First-principles data

An In atom (bonded to 5 O at 2.01 to 2.45 Å) in amorphous InGaO_x (In/Ga = 1/1) (quenched, defect-free, sample ID 7) was studied in r2SCAN with semicore states (remark: such values missed their lab check, which had only other elements; a learned potential made the glass), where its indium-115 quadrupolar coupling C_Q equals -304 MHz. Within r2SCAN on HSE06 geometries, Hf on Si's site next to interstitial Cu in alpha-quartz SiO2 [P3221] (charge 0, spin 1/2, about C1 symmetry, nucleus: O with 2 Si at 1.63 to 1.64 Å and 1 Cu at 2.14 Å, 2.14 Å from the atom with the most spin) (remark: this charge is never the stable one) is found to have a CQ(¹⁷O) of -4.93 MHz and a ∫(ρ↑ − ρ↓) dV over the atom's Voronoi cell of 0.021 electrons. Within r2SCAN on HSE06 geometries, a Mg–O defect pair (Mg_C–O_C) in C [Fd-3m] (charge 0, spin 1, about Cs symmetry, nucleus: C with 3 C at 1.48 to 1.51 Å and 1 Mg at 1.83 Å, 3.23 Å from the atom with the most spin, mean of 2 alike) (remark: the ground state is unsure) is found to have a ∫(ρ↑ − ρ↓) dV over the atom's Voronoi cell of 0.120 electrons. An O atom (neighbours Ga at 1.86 Å (which has 4 O), In at 2.06 Å (6 O), In at 2.09 Å (6 O)) in amorphous InGaO_x (In/Ga = 2/1) (pristine structure from quench run 7, 1 eV line broadening, absolute energy scale set by the measured peak of ZnO) was studied in r2SCAN with half a core hole (remark: not checked against measurements; a learned potential made the glass), where its X-ray absorption cross-section σ at O K-edge peak 1 of 2 equals 0.79 Mb and its O K-edge absorption cross section at the 2nd of 2 peaks equals 0.96 Mb. Within harmonic transition-state theory on optB88-vdW//rev-vdW-DF2, the reaction SiH3SiH2* → SiH3* + SiH2* on Ru/Si-terminated CsCl-type RuSi(110) precovered with 8.2 Si per nm² (in-plane cell area 0.97 nm²) (remark: the same calculation in rev-vdW-DF2 missed its lab check on clean surfaces' barriers; a pose with a barely broken bond is lower; an adsorbed state may be short-lived) is found to have a base-10 logarithm of the per-site reverse rate constant in s⁻¹ at 300 °C and unit coverages of 0.7. missing O atom with S added, near the boundary of amorphous HfO2 on amorphous In2O3 (0.0 Å from interface 1 on the amorphous HfO2 side) was studied in r2SCAN meta-GGA (remark: one site in one model; a metastable level in HSE06; the glass itself may hold the carrier; the same calculation in HSE06 missed its lab check), where its defect level (+1/0) above EV of a-In2O3 equals 0.68 eV. Within optB88-vdW//rev-vdW-DF2, Al(C2H5)3* dissociating to Al(C2H5)2* + C2H5* on Al/Cu-terminated θ-CuAl2 (101) (remark: the same calculation in rev-vdW-DF2 missed its lab check; it probably has a faster way to split; no saddle, as the path falls straight to the products) is found to have an Ea along the proposed path (from the adsorbed reactant) of 0.08 eV and an Ea,app along the proposed path (gas-phase reactant as reference) of -1.15 eV. A Ca–Ti defect pair (Ca_Hf–Ti_Hf) in monoclinic HfO2 (charge -2, atom: O with 1 Ti at 1.78 Å, 1 Hf at 2.13 Å and 1 Ca at 2.28 Å, 1.8 Å from the defect) was studied in PBEsol ΔSCF on r2SCAN geometries (remark: such values missed their lab check), where its O 1s core-level shift relative to the same site in the perfect crystal equals -0.52 eV and its O 1s core-level shift with respect to the site-averaged pristine bulk value equals -0.76 eV.